Task: estimate the r2SCAN meta-GGA result for CaYSc2Se4 [P2/m].
Answer: interband contribution to ε_2 at 0.5 eV 38, interband contribution to ε_2 at 0.75 eV 13, interband contribution to ε_2 at 1 eV 5.1, interband contribution to ε_2 at 1.25 eV 3.6, interband contribution to ε_2 at 1.5 eV 2.8 and interband contribution to ε_2 at 2 eV 2.0

Q: What does r2SCAN meta-GGA give for CaLaPd2P2 [P63/mmc]?
A: The interband contribution to ε_2 at 0.5 eV is 22, the interband contribution to ε_2 at 0.75 eV is 17, the interband contribution to ε_2 at 1 eV is 12, the interband contribution to ε_2 at 1.25 eV is 10, the interband contribution to ε_2 at 1.5 eV is 11 and the interband contribution to ε_2 at 2 eV is 9.8.

Task: estimate the r2SCAN meta-GGA result for Ag6InAl [P4/mmm].
Answer: interband contribution to ε_2 at 3 eV 6.2 and interband contribution to ε_2 at 5 eV 3.8

Q: What does r2SCAN+rVV10 give for BaSn2Sb2 [R-3m]?
A: The interband contribution to ε_2 at 0.5 eV is 5.4, the interband contribution to ε_2 at 0.75 eV is 11, the interband contribution to ε_2 at 1 eV is 13, the interband contribution to ε_2 at 1.25 eV is 14, the interband contribution to ε_2 at 1.5 eV is 17 and the interband contribution to ε_2 at 2 eV is 23.

Q: What does r2SCAN meta-GGA give for Cu6Zn2Sn [C2/m]?
A: The interband contribution to ε_2 at 3 eV is 8.8 and the interband contribution to ε_2 at 5 eV is 7.0.

Task: estimate the r2SCAN meta-GGA result for Nd2Al3Ge4 [Cmce].
Answer: interband contribution to ε_2 at 0.5 eV 45, interband contribution to ε_2 at 0.75 eV 39, interband contribution to ε_2 at 1 eV 43, interband contribution to ε_2 at 1.25 eV 44, interband contribution to ε_2 at 1.5 eV 42 and interband contribution to ε_2 at 2 eV 34

Q: What does r2SCAN meta-GGA give for Pd14ZnAl [P4/mmm]?
A: The interband contribution to ε_2 at 3 eV is 10 and the interband contribution to ε_2 at 5 eV is 5.2.

Task: estimate the r2SCAN meta-GGA result for SrZn2GaSi [Imm2].
Answer: interband contribution to ε_2 at 0.5 eV 40, interband contribution to ε_2 at 0.75 eV 19, interband contribution to ε_2 at 1 eV 12, interband contribution to ε_2 at 1.25 eV 13, interband contribution to ε_2 at 1.5 eV 13 and interband contribution to ε_2 at 2 eV 19

Q: What does r2SCAN meta-GGA give for SrAg3Sn [Cm]?
A: The interband contribution to ε_2 at 0.5 eV is 20, the interband contribution to ε_2 at 0.75 eV is 30, the interband contribution to ε_2 at 1 eV is 27, the interband contribution to ε_2 at 1.25 eV is 23, the interband contribution to ε_2 at 1.5 eV is 22 and the interband contribution to ε_2 at 2 eV is 25.

Task: estimate the r2SCAN meta-GGA result for titanium monoaluminide [Cmcm].
Answer: interband contribution to ε_2 at 3 eV 13 and interband contribution to ε_2 at 5 eV 9.2

Q: What does r2SCAN meta-GGA give for Ru2ZnSi [Fm-3m]?
A: The interband contribution to ε_2 at 0.5 eV is 56, the interband contribution to ε_2 at 0.75 eV is 29, the interband contribution to ε_2 at 1 eV is 15, the interband contribution to ε_2 at 1.25 eV is 6.4, the interband contribution to ε_2 at 1.5 eV is 3.4 and the interband contribution to ε_2 at 2 eV is 3.6.

Q: What does r2SCAN meta-GGA give for Mg2Pd4InSn [R-3m]?
A: The interband contribution to ε_2 at 0.5 eV is 55, the interband contribution to ε_2 at 0.75 eV is 14, the interband contribution to ε_2 at 1 eV is 5.0, the interband contribution to ε_2 at 1.25 eV is 2.3, the interband contribution to ε_2 at 1.5 eV is 1.4 and the interband contribution to ε_2 at 2 eV is 2.3.

Task: estimate the r2SCAN meta-GGA result for CaNi6As4 [P-6m2].
Answer: interband contribution to ε_2 at 0.5 eV 93, interband contribution to ε_2 at 0.75 eV 44, interband contribution to ε_2 at 1 eV 32, interband contribution to ε_2 at 1.25 eV 21, interband contribution to ε_2 at 1.5 eV 17 and interband contribution to ε_2 at 2 eV 13

Task: estimate the r2SCAN meta-GGA result for Ca4MgZnIn2 [R-3m].
Answer: interband contribution to ε_2 at 3 eV 6.9 and interband contribution to ε_2 at 5 eV 2.7

Task: estimate the r2SCAN+rVV10 result for MgSc5Se8 [F-43m].
Answer: interband contribution to ε_2 at 3 eV 8.3 and interband contribution to ε_2 at 5 eV 8.8

Q: What does r2SCAN meta-GGA give for Ti5CN4 [R-3m]?
A: The interband contribution to ε_2 at 3 eV is 5.9 and the interband contribution to ε_2 at 5 eV is 8.6.

Q: What does r2SCAN meta-GGA give for Zr2As2TeSe [Imm2]?
A: The interband contribution to ε_2 at 0.5 eV is 38, the interband contribution to ε_2 at 0.75 eV is 23, the interband contribution to ε_2 at 1 eV is 19, the interband contribution to ε_2 at 1.25 eV is 19, the interband contribution to ε_2 at 1.5 eV is 29 and the interband contribution to ε_2 at 2 eV is 14.

Q: What does r2SCAN meta-GGA give for YMgB14 [Imma]?
A: The interband contribution to ε_2 at 3 eV is 4.6 and the interband contribution to ε_2 at 5 eV is 9.6.

Task: estimate the r2SCAN meta-GGA result for Sr4Pd3In [Pmm2].
Answer: interband contribution to ε_2 at 3 eV 7.6 and interband contribution to ε_2 at 5 eV 2.6

Q: What does r2SCAN meta-GGA give for UAl2Si [P4/mmm]?
A: The interband contribution to ε_2 at 3 eV is 16 and the interband contribution to ε_2 at 5 eV is 9.4.

Task: estimate the r2SCAN meta-GGA result for Ca2Zn4GaGe3 [P-4m2].
Answer: interband contribution to ε_2 at 3 eV 23 and interband contribution to ε_2 at 5 eV 6.7

Task: estimate the r2SCAN meta-GGA result for Y4CTe2S [P2/m].
Answer: interband contribution to ε_2 at 0.5 eV 27, interband contribution to ε_2 at 0.75 eV 8.1, interband contribution to ε_2 at 1 eV 9.4, interband contribution to ε_2 at 1.25 eV 7.4, interband contribution to ε_2 at 1.5 eV 6.0 and interband contribution to ε_2 at 2 eV 7.7

Task: estimate the r2SCAN meta-GGA result for Ca3Rh4Sn2 [C2/m].
Answer: interband contribution to ε_2 at 3 eV 11 and interband contribution to ε_2 at 5 eV 4.4

Q: What does r2SCAN meta-GGA give for Mg3Ir4Al7 [C2/m]?
A: The interband contribution to ε_2 at 3 eV is 9.9 and the interband contribution to ε_2 at 5 eV is 9.7.